Crystal, Case, Method, Remark, O K-edge absorption intensity at the top of peak 1 of 3 (as a cross section) [Mb], X-ray absorption cross-section σ at the 2nd of 3 O K-edge peaks [Mb], O K-edge absorption cross section at the 3rd of 3 peaks [Mb]
a-InGaZnO₄ model prepared by cooling at 3 K/ps, "O atom (neighbours Ga at 1.86 Å (which has 4 O), Ga at 1.91 Å (5 O), Zn at 2.00 Å (4 O)), quenched sample no. 3, free of defects, convolved with a 1 eV broadening function, energies calibrated on the observed peak of ZnO", r²SCAN with a full core hole, not checked against measurements; a learned potential made the glass, 1.48, 0.65, 0.63